amorphous oxide of Ga and Zn in the atomic ratio 1:1, O atom (bonded to 3 Ga and 1 Zn; to 2 Ga and 1 Zn without the defect; 2.72 Å from the defect) at an O vacancy holding one H (charge -1; as H on metal; the missing O was bonded to 2 Ga and 2 Zn; nearest metals Zn at 1.9 Å, Ga at 2.1 Å, Ga at 2.1 Å, Zn at 2.2 Å and Zn at 3.2 Å) | LAK on r2SCAN geometries (remark: such values missed their lab check; a learned potential made the glass; metals trap two of the electrons, and in HSE06 such forms are almost never as stable as charge +1) | ¹⁷O quadrupolar coupling constant C_Q -3.80 MHz
amorphous In-Ga-Zn oxide (In:Ga:Zn = 3:1:2), O atom (bonded to 2 In and 1 Ga; 3.24 Å from the defect) at an O vacancy holding one H (charge -1; as H on metal; the missing O was bonded to 2 In and 1 Ga; nearest metals In at 2.0 Å, In at 2.3 Å, Ga at 2.4 Å, Ga at 3.0 Å and Zn at 3.5 Å) | r²SCAN (remark: such values missed their lab check; a learned potential made the glass; metals trap two of the electrons, and in HSE06 such forms are almost never as stable as charge +1) | ¹⁷O quadrupolar coupling constant C_Q 6.47 MHz | EFG asymmetry parameter η 0.23